Calculated properties

We ran hybrid DFT (HSE06) on an O vacancy with added NH near the a-HfO₂/a-SiO₂ interface (1.2 Å into the a-HfO₂ from interface 1) (remark: one site in one model; its depth differs with its charge; not checked against measurements) and found that its BE relative to a free NH radical (positive = bound), charge state +1 initial and final is 4.17 eV.
When an O vacancy with added NH near the a-HfO₂/a-In₂O₃ interface (2.4 Å into the a-In₂O₃ from interface 1) is calculated with hybrid DFT (HSE06) (remark: one site in one model; a lower structure may be missing; the passivant doesn't stay bonded at the defect; the defect moves or rebonds away from this site; includes a wider rearrangement of the stack; not checked against measurements), the energy gain upon attaching a gas-phase NH radical (EF − E_VBM = 0 in amorphous In₂O₃) is 7.36 eV and the binding energy relative to an isolated NH radical (positive if bound) with the Fermi level at midgap of amorphous In₂O₃ is 3.28 eV.
We ran HISS on an O vacancy with added NH near the interface of amorphous SiO2 on amorphous InGaZnO4 (2.2 Å into the amorphous InGaZnO4 from interface 1) (remark: one site in one model; a lower structure may be missing; the passivant doesn't stay bonded at the defect; a nearby site is lower; a lower state of another sort isn't counted; includes a wider rearrangement of the stack; an unsure charge correction; not checked against measurements) and found that its energy gain upon attaching a gas-phase NH radical (EF − E_VBM = 0 in amorphous InGaZnO₄) is 10.51 eV.
We ran DFT (r2SCAN) on an interfacial O-vacancy–NH complex at the amorphous Al₂O₃/β-Ga₂O₃(2̄01) interface (1.1 Å into the a-Al₂O₃ from interface 1) (remark: one site in one model; a lower structure may be missing; not checked against measurements) and found that its binding energy (positive if bound) relative to a free NH radical (Fermi level at mid-gap of β-Ga2O3) is 4.97 eV.